- two layers of pseudomorphic Mo on W(110): r2SCAN+rVV10 (remark: the added element's arrangement is assumed) surface d-band centre of Mo, referenced to the Fermi energy -0.21 eV
- Mo(110) with 1/4 ML of substitutional Sn in the topmost layer: r2SCAN+rVV10 (remark: the added element's arrangement is assumed) surface d-band centre of Mo, referenced to the Fermi energy -0.20 eV